Computed values

## tetragonal Rh₃YZr₂ (P4/mmm, tetragonal)
PET-MAD-S 1.6 (machine-learned potential) results
atomic volume: 18.7 Å³/atom

## Zr6Ga2P (P-62m)
DFT-HSE06 results
atomic volume: 19.9 Å³/atom

## tetragonal AlGaLi₂O₄ (I4̄, tetragonal)
DFT-r2SCAN results
atomic volume: 10.4 Å³/atom

## tetragonal Mo₄W₅ (I4/mmm, tetragonal), (100) in-plane biaxial strain of -1%
DFT-r2SCAN results
atomic volume: 15.6 Å³/atom

## Mg2HgZnSeTe3 (Cm)
DFT-PBEsol results
atomic volume: 30.5 Å³/atom

## orthorhombic ClI₂Li₃ (Imm2, orthorhombic)
PET-OMat-S+D3(BJ) (machine-learned potential) results
atomic volume: 26.6 Å³/atom

## cubic CuIrSc₂ (Fm3̄m, cubic), (110) in-plane biaxial strain of +0.8%
MACE-MPA-0 (machine-learned potential) results
atomic volume: 17.2 Å³/atom

## tetragonal Ag₂Au₂SbSn (P4mm, tetragonal)
DFT-HSE06 results
atomic volume: 20.6 Å³/atom

## orthorhombic GePb₄Te₅ (Immm, orthorhombic)
PET-OMat-S (machine-learned potential) results
atomic volume: 33.8 Å³/atom

## tetragonal AlLa₂Rh₂Si (P4mm, tetragonal)
DFT-HSE06 results
atomic volume: 22.0 Å³/atom

## trigonal Au₂BaLaSn₂ (P3̄m1, trigonal)
SevenNet-0 (machine-learned potential) results
atomic volume: 29.4 Å³/atom

## tetragonal AsIn₄PSb₂ (I4̄, tetragonal), uniaxial [001] strain of +2%
DFT-r2SCAN results
atomic volume: 31.1 Å³/atom

## RuRhPtAl3 (Amm2), -3% biaxial strain in the (001) plane
DFT-HSE06 results
atomic volume: 12.9 Å³/atom

## cubic AlHfIrRu (F4̄3m, cubic), uniaxial [111] strain of +2%
DFT (LDA) results
atomic volume: 14.9 Å³/atom

## trigonal AlAsGa₃N₃ (P3m1, trigonal)
DFT-HSE06 results
atomic volume: 13.5 Å³/atom

## YCl (C2/m)
rVV10 results
atomic volume: 28.0 Å³/atom